DFT results

Within r2SCAN+rVV10, a 5-atom rhenium nucleus on the clean RuAl(110) surface (no chemical reaction with the support) (remark: this method missed its lab check; the slab's magnetism may be an artefact) is found to have an energy of the heaped or upright form less the flat-lying form of 0.25 eV.